DFT results

## cesium hexafluorosilicate in No. 225
r2SCAN+rVV10 results
density: 4.00 g/cm³
energy above competing phases: -83 meV/atom

## Li1 Sb1 Sr1 in No. 62
HSE06 results
calculated least direct gap: 1.16 eV